NbRu4Co3 (Cmm2), at 1.5 GPa by r2SCAN => density of states within about 0.2 eV of the Fermi energy 0.979 states/eV per atom, spin polarization near the Fermi level -12.95 %, highest spin magnetic moment among all atomic sites 1.437 Bohr magnetons
HfZr2NiSi4 (Pm), -1.5% biaxial strain in the (010) plane by LDA => density of states within about 0.2 eV of the Fermi energy 0.518 states/eV per atom